Simulation summary

## Cu (Fm-3m), I atom adsorption on the (111) surface, non-reconstructed (332) vicinal, 11.7 Å terraces separated by close-packed type-B steps with triangular microfacets, I occupying fcc step sites 7.6 Å apart along the step, each binding 2 Cu on the step edge and 1 in the terrace
RPBE on rescaled PBEsol geometries results
remark: not checked against measurements
ΔE vs. lowest-energy terrace site: -0.23 eV

## TiN (Fm-3m), adsorbed atomic O on the (100) surface, unreconstructed, with the step along [010], on the vicinal (501) surface with terraces 10.5 Å wide, one O per 8.4 Å of step, with O at the step, bonded to 1 Ti of the step's foot and 1 Ti of the step's edge
DFT-PBEsol results
remark: not checked against measurements
ΔE vs. lowest-energy terrace site: -1.48 eV